DD-PBE0 on HSE06 geometries run on monoclinic HfO2 (P21/c), Ba on Hf's site next to N on O's site, charge +2, spin 1/2, on the O site with 3 Hf at a mean 2.08 Å, about C1 symmetry, nucleus: O with 1 N at 1.34 Å, 2 Hf at 2.11 to 2.53 Å and 1 Ba at 2.46 Å, 1.34 Å from the atom with the most spin finished: a_iso(¹⁷O) = -12.6 MHz, ¹⁷O dipolar hyperfine coupling T (A∥ = a_iso + 2T) = -26.4 MHz, ¹⁷O NQCC = -12.6 MHz, net spin within the atom's Voronoi cell = 0.140 electrons